Calculated properties

| Compound | Symmetry | Theory | Mean Bader atomic volume of barium [Å3] | Mean Bader atomic volume of magnesium [Å3] | Mean Bader atomic volume of molybdenum [Å3] | Mean Bader atomic volume of phosphorus [Å3] | Mean Bader atomic volume of oxygen [Å3] |
|---|---|---|---|---|---|---|---|
| Ba₂MgMo₄P₈O₂₈ | P1, triclinic | r2SCAN+U | 25.3 | 5.2 | 16.4 | 2.9 | 16.1 |